DFT results

| compound | symmetry | system | functional | electron affinity [eV] |
|---|---|---|---|---|
| Gd$_2$O$_3$ | - | (11-20) slab, ≈7 Å thick, Gd → Sc substitution at the outermost Gd sites | HSE06 | 1.8 |
| NpI$_3$ | Cmcm, #63 | atomically thin sheet, 2-layer | r²SCAN+D3(BJ) | 4.1 |